* Si, B–Al defect pair (B<sub>Si</sub>–Al<sub>Si</sub>): DFT (r2SCAN) transition level ε(-1/-2) measured from the VBM 0.30 eV
* alpha-HfW<sub>2</sub>O<sub>8</sub>, substitutional Nb on the Hf site (Nb<sub>Hf</sub>), growth conditions giving the lowest defect formation energy: r2SCAN with HSE06 band edges (remark: further charges may be stable) formation energy with the Fermi level at midgap -0.15 eV